DFT results

[r2SCAN+D3(BJ)] C8H10ClN3O in P-1, pressure: 1 GPa: lowest zone-center optical phonon frequency (negative if imaginary) = 51.90 cm^-1
[PET-OMat-S (machine-learned potential)] Al1 Np2 Rh2 in P4/mbm: lowest zone-center optical phonon frequency (negative if imaginary) = 47.94 cm^-1
[r2SCAN+D3(BJ)] C7H9N in C2/c: lowest zone-center optical phonon frequency (negative if imaginary) = 33.12 cm^-1
[PBEsol] Hf1 Pb1 Pd1 in F-43m: lowest zone-center optical phonon frequency (negative if imaginary) = 127.8 cm^-1, birefringence (n_e − n_o) = 0.000
[PBEsol] Tl4HClBr2 in P2/m: lowest zone-center optical phonon frequency (negative if imaginary) = -156.8 cm^-1, mean clamped-ion dielectric constant = 6.480, long-wavelength index of refraction (isotropic average) = 2.546
[MACE-MPA-0 (machine-learned potential)] Mo1 N4 V2 Zr1 in P-6m2: lowest zone-center optical phonon frequency (negative if imaginary) = 115.4 cm^-1
[PET-MAD-S 1.6 (machine-learned potential)] C1 Ge1 Sn6 in Cmm2: lowest zone-center optical phonon frequency (negative if imaginary) = -173.9 cm^-1
[rVV10] C7H8N4Te in P2_1: lowest zone-center optical phonon frequency (negative if imaginary) = 30.50 cm^-1